DFT results

Crystal & System & Functional & Remark & Final-state energy relative to the isolated neutral passivated site and gas-phase HCl [eV] \\
\hline
Si DB with Si_2O backbonding near the Al2O3/Si(001) interface & 0.6 Å into the Si from interface 1, the upper (001) face of Si against Al2O3, total charge 0, reaction: among the atoms of Si-H + HCl, a step that breaks Si-H and O-H and forms Si-Cl, Al-O and H-H & HISS & one path at one site in one model; the products have a lower arrangement; not checked against measurements & 0.71 \\
dangling bond of N3≡Ga• type near the SiO2 interface with both polar faces of Al0.25Ga0.75N & 0.6 Å into the Al0.25Ga0.75N from interface 1, the metal face, (0001), of Al0.25Ga0.75N against SiO2, total charge 0, reaction: among the atoms of Ga-H + HCl, a step that breaks Ga-O, Ga-H and Cl-H and forms Al-Cl and H-H & DFT (r2SCAN) & one path at one site in one model; an end point may not be fully relaxed; may include a change elsewhere in the stack; the path dips below its end; not checked against measurements & -0.56 \\
an As dangling bond (backed by one Al, one Ga and one In) near the interface of Al2O3 on As-terminated In0.5Ga0.5As(001) & 1.0 Å into the In0.5Ga0.5As from interface 2, the lower As-terminated (001) face of In0.5Ga0.5As against Al2O3, total charge 0, reaction: As-H + HCl → As-Cl + H2 & r²SCAN+rVV10 & one path at one site in one model; an end point may not be fully relaxed; the path dips below its end; not checked against measurements & 0.36 \\
Si dangling bond (two O neighbors and one Si neighbor) near the interface between SiO2 and Si0.75Ge0.25(110) pseudomorphically strained to Si & 1.4 Å into the amorphous SiO2 from interface 1, total charge 0, reaction: Si-H + HCl → Si-Cl + H2 & hybrid DFT (HSE06) & one path at one site in one model; the products have a lower arrangement; not checked against measurements & 0.25 \\